Calculations on HfZrB2 (Pmc2_1, no. 26) with GGA-PBEsol yield a ΔEf of -0.76 eV per atom. Calculations on kochkarite (PbBi4Te7) (P-3m1) (-0.75% biaxial strain in the (0001) plane) with PBE+D3(BJ) yield an orientationally averaged effective hole mass (harmonic average) of 0.068 m0, a strain energy Es of 0.788 meV per atom and an average in-plane stress (tensile positive) of -0.486 GPa. With LDA, we obtain for Mg5STe4 (R3m) a ΔEf of -0.94 eV per atom. Calculations on Ga7As6Sb (I-4m2, no. 119) (ε_biax = +1.6% in the (001) plane, all other strains zero) with GGA-PBEsol yield a strain energy Es of 5.038 meV per atom and an average in-plane stress (tensile positive) of 2.216 GPa. Calculations on SiGe (Cm, no. 8) (-1.5% strain applied along the [100] axis) with GFN1-xTB (tight binding) yield a strain energy Es of 2.028 meV per atom and a uniaxial stress σ (positive in tension) of -1.733 GPa. With GGA-PBEsol, we obtain for L10 NiPt (P4/mmm) a ρλ figure of merit for basal-plane transport of 4.630 10⁻¹⁶ Ω m² and a ρ0λ along c of 3.357 10⁻¹⁶ Ω m². With MACE-MPA-0 (machine-learned potential), we obtain for Cu2PBr (P-6m2, no. 187) (remark: doubtful: it includes the strain energy of another functional's geometry) a ΔEf of 0.09 eV per atom. With rev-vdW-DF2, we obtain for AlBN2 (P-6m2) a calculated Eg^dir of 2.970 eV.